DFT results

## a-Al2O3/O-Ru(EtCp)* with 7.2 OH nm⁻², formed via O-H* + Ru(EtCp)(NC4H4) → O-Ru(EtCp)* + pyrrole, H2 adsorbed, cell footprint 1.11 nm², gas pressure set to 10 Pa
transition-state theory on r²SCAN+rVV10 results
remark: not checked against measurements; one patch of a glass that a learned potential made; the precursor's own reaction is doubtful; the reference surface relaxed to a lower form; the slab has a lower form
log10 of the equilibrium site occupancy (fraction of sites) by the intact molecule at 250 °C, neglecting reactions: -8.3